{"compound": "Ni6GeSi2", "space_group": "P-62m", "method": "r2SCAN", "bulk modulus B [GPa]": 205}
{"compound": "Ga₁₂O₁₇ (gallium oxide)", "space_group": "No. 12", "method": "r2SCAN", "bulk modulus B [GPa]": 118}